- a Si vacancy with added H near the interface of SiO2 on the polar faces of 4H-SiC, 0.7 Å into the 4H-SiC from interface 1, the Si face, (0001), of 4H-SiC against SiO2: DFT-r2SCAN (remark: one site in one model; the passivant doesn't stay bonded at the defect; the defect moves or rebonds away from this site; includes a wider rearrangement of the stack; its depth differs with its charge; the same calculation in HSE06 missed its lab check) E_t − E_v (+3/0), 4H-SiC 0.52 eV